Compound & Space group & System & Functional & Remark & Result \\
\hline
the gas-phase dissociative electron attachment e⁻ + SnH3(NEt2) → SnH2(NEt2)⁻ + H & - & - & B2GP-PLYP-D3(BJ)//ωB97X-D3(BJ) & not checked against measurements & thermochemical threshold at 0 K 1.09 eV \\
H/Si(100)-(2×1) (1 H per dimer atom, then H → F at 1.7 nm⁻²) & - & recoil ejection of SiF from the surface, kick along the outward normal to the group SiF as a whole, which has 3 Si-Si bonds to the surface and whose Si lies 1.51 Å below the highest atom, 1.18 nm² cell at 0 K & r²SCAN molecular dynamics & not checked against measurements & outward translational energy of desorbed SiF (estimated, 8.683 eV recoil) 0.37 eV; outward translational energy of desorbed SiF (estimated, 9.27 eV recoil) 1.12 eV \\
initially bare cubic TaN(100), after replacing 5.2 N per nm² by 3 Cl each & - & 0.77 nm² cell & r²SCAN+rVV10 & a rebuilt layer, which a real surface needn't reach; r2SCAN+rVV10's magnetism here may be an artefact; the slab may be too thin; the starting surface has a lower form & work function 4.22 eV; modification-induced work function change, ΔΦ 1.09 eV \\
B-substituted wurtzite AlN (4.17% cation-site substitution) & - & stress-free, one quasi-random Al46B2N48 cell, single domain & HSE & not checked against measurements & e33 piezoelectric coefficient 1.50 C m⁻²; e31 piezoelectric coefficient -0.58 C m⁻²; e15 piezoelectric coefficient -0.29 C m⁻²; effective e$_{31}$ of a clamped film -1.01 C m⁻² \\
fluorinated α-Al2O3(0001), with 5.1 terminal F and 5.1 bridging F per nm² & - & surface Al atom (bonded to 2 F and 2 O; 1.6 Å below the surface's top heavy atom; one of 7 alike) & r²SCAN+rVV10 & - & min. Al-F bond distance 1.63 Å; longest Al–F bond 1.87 Å; d(Al–O) 1.75 Å \\
NH$_2$/H-terminated AlN(10$\bar{1}$0) (one NH$_2$ on each top-layer Al, one H on each top-layer N) & - & Al atom (in C4H10Al; bonded to 2 C, and to 2 N of the surface) of the adsorbed product of the step N-H* + AlEt3 → N-AlEt2* + C2H6, coverage 1.08 per nm² & r²SCAN ΔSCF on r²SCAN+rVV10 geometries & its lab check passed, but had no case like this; its calibration, in a metal, may not carry over; the product may have lower forms & E$_B$(Al 2p3/2) (adsorbate-free surface E$_{vac}$ = 0, calibrated to one experimental line) 77.08 eV \\
SiI2CH3 adsorbed on Si-terminated ZrSi2(021) (axes c < a < b) & - & - & RPBE//rev-vdW-DF2 & the same calculation in rev-vdW-DF2 missed its lab check & reaction energy of formation from gaseous CH$_4$, SiH$_4$, HI and H$_2$ -1.21 eV \\
gaseous Rh(Me-amd) & - & name: (N,N'-dimethylacetamidinato)rhodium & binary-encounter-Bethe (BEB) theory on Hartree-Fock orbitals with an ωB97M-V threshold & not checked against measurements; Hartree-Fock's electronic state may differ from DFT's; a ground state's spin is unsure & total electron-impact ionization cross section at 8 eV 0.210 Å²; total electron-impact ionization cross section at 10 eV 0.964 Å²; total electron-impact ionization cross section at 12 eV 2.11 Å²; total electron-impact ionization cross section at 15 eV 4.19 Å²; total electron-impact ionization cross section at 20 eV 8.48 Å²; total electron-impact ionization cross section at 30 eV 14.7 Å² \\
O_i defect in amorphous In-Zn oxide, cation ratio In:Zn = 2:1 & - & at a site where it rests at charge 0 as a peroxide ion, with O bonded to Zn at 1.96 Å, In at 2.20 Å, In at 2.56 Å, and O bonded to Zn at 2.03 Å, In at 2.23 Å & HSE & a learned potential made the glass; not checked against measurements, and a related check on crystals missed; a single hole may be bound too weakly; one site in one model & effective U of the defect -0.40 eV \\
the aqueous conversion of [MoO3(C2H5O2)]⁻ (tetrahedral, singlet, ligand bound by 1 alcohol O, protonated at alcohol O) to [MoO2(C2H4O2)(OH)]⁻ (trigonal bipyramidal, singlet, ligand bound by 2 alcohol O) & - & balanced by liquid water; ligand, in any protonation state: ethylene glycol & r²SCAN-D4/SMD//B3LYP-D4 with no outer waters & not checked against measurements & ΔG°(25 °C) 2.0 kJ mol⁻¹ \\
amorphous SiO2 with 4.1 OH per nm² & - & reaction C4H11O3Si* + H* → Si(nBu)(OH)3 at a full inhibitor layer of butyltrihydroxysilane (bound by Si(nBu)(OH)3 + H* → SiC4H11O2* + H2O; 2.8 per nm²), 1.45 nm² cell & HSE06-D3(BJ)//r²SCAN+rVV10 & r2SCAN+rVV10 missed its lab check on layers' densities and losses; a higher saddle may lie on the way; one patch of a glass that a learned potential made; the saddle covers only part of the step; the slab has a lower form & activation barrier 1.88 eV \\
single gas-phase pair of neutral Rb and Ir atoms & - & lowest electronic state found, head-on collision, by centre-of-mass energy & scalar-relativistic MP2 & not checked against measurements; lacks spin-orbit coupling, which matters here & turning-point distance for a collision energy of 1 eV 1.898 Å; turning-point distance for a collision energy of 3 eV 1.794 Å; turning-point distance for a collision energy of 10 eV 1.624 Å; turning-point distance for a collision energy of 30 eV 1.423 Å; turning-point distance for a collision energy of 100 eV 1.173 Å \\
bare monoclinic-phase HfO$_2$ ($\bar{1}$11) substrate & - & Si atom (bonded to 3 C and Cl) of intact adsorbed SiMe3Cl, coverage 0.76 per nm² & r²SCAN+rVV10 & at best metastable, as a reacted form is lower & min. Si-C bond distance 1.85 Å; longest Si–C bond 1.86 Å; d(Si–Cl) 2.13 Å; vertical distance above the highest heavy atom of the adsorbate-free surface 2.8 Å \\
zinc-blende gallium arsenide & - & substitutional O impurity at the As site (OAs), neutral, 1 unpaired electron, O relaxed off the site & PBEsol (partly with r²SCAN force constants) + T-matrix and Boltzmann transport & the same calculation in r2SCAN missed its lab check; leaves out scattering by the defect's spin or reorientation; rough, as it relaxed to another structure than r2SCAN's; that move may be an artifact of one k-point & defect concentration for a 10% reduction in lattice thermal conductivity at 300 K 1.7e+19 cm⁻³; defect concentration for a 50% reduction in lattice thermal conductivity at 300 K 2.4e+20 cm⁻³ \\
In-Ga-Zn oxide (amorphous, 3:1:2 metal atomic ratio) & - & Ga atom (bonded to 4 O at 1.85 to 1.90 Å), defect-free, quenched sample 1 & HSE06 on r²SCAN geometries & such values missed their lab check; a learned potential made the glass & ⁷¹Ga quadrupole coupling C_Q (eQV_zz/h) -17.0 MHz \\
amorphous InGaZnO4 of low density (5.53 g/cm³) & - & Zn atom (bonded to 4 O at 1.96 to 2.06 Å), defect-free, quenched sample 4 & HSE06 on r²SCAN geometries & such values missed their lab check; a learned potential made the glass & C_Q (e²qQ/h) of ⁶⁷Zn 29.7 MHz \\
amorphous Ga-Zn-O with Ga:Zn = 5:1 & - & O atom (bonded to 3 Ga at 1.83 to 1.97 Å), defect-free, quenched sample 2 & HSE06 on r²SCAN geometries & such values missed their lab check; a learned potential made the glass & C_Q (e²qQ/h) of ¹⁷O 5.16 MHz \\
cubic platinum dialuminide (PtAl$_2$) & Fm$\bar{3}$m, No. 225 & (310) facet & rev-vdW-DF2 & not checked against measurements & surface formation energy 1.80 J/m2 \\
(010) 180° domain wall in orthorhombic Pca21 ZrO$_2$ & - & with the tetragonal pattern kept and the polar layers in register, strained across the polar axis by 0% along a and -1.5% along b & HSE06 on r²SCAN+rVV10 geometries & not checked against measurements & domain wall energy 317 mJ/m²; energy barrier for collective wall migration by one step (O remains in its cation tetrahedron) 14.9 mJ/m² \\
gas-phase reaction BHBr2 → BBr2 + H & - & - & ωB97M-V//PBE0-D3(BJ) & not checked against measurements & ΔH_298K of reaction 439.0 kJ mol⁻¹ \\
gaseous SiH2F(NsBu2)⁺ & - & doublet, cation of: (di-sec-butylamino)fluorosilane & ωB97X-D3(BJ) & - & zero-point energy correction 7.479 eV \\
orthorhombic Hf0.5Zr0.5O2(100) on amorphous SiO2 & - & Hf atom (bonded to 6 O at 2.10 to 2.34 Å and 1 Si at 2.83 Å; 1.9 Å from the defect's centre; 1.3 Å into the orthorhombic Hf0.5Zr0.5O2 from the interface) at an O vacancy (charge -1; spin moment 1 μB; 0.3 Å into the orthorhombic Hf0.5Zr0.5O2 from the interface) in a stack & HSE06 ΔSCF & atoms' shifts narrowly missed their lab check; one small model of the interface; the alloy is an ordered stand-in; the mean of any spin-split line; the frozen core made Hf's shifts 21% too large in test molecules & Hf 4f chemical shift relative to the same atom in the absence of the defect -1.43 eV \\
A15 Nb$_3$Ir & - & r2SCAN structure & HSE & - & ballistic conductance per unit area across the (001) plane 0.437 ×10¹⁵ S/m²; ballistic conductance per unit area across the (110) plane 0.449 ×10¹⁵ S/m²; ballistic conductance per unit area across the (111) plane 0.467 ×10¹⁵ S/m² \\
the gas-phase reaction AlMe3(OMe2) → AlMe3 + Me2O & - & - & a collision-limit estimate on CCSD(T)//PBE0-D3(BJ) & not checked against measurements & log10 of the upper-bound first-order rate constant (s⁻¹) in the high-pressure limit at 200 °C 8.7; log10 of the upper-bound first-order rate constant (s⁻¹) in the high-pressure limit at 300 °C 10.2; log10 of the upper-bound first-order rate constant (s⁻¹) in the high-pressure limit at 400 °C 11.3 \\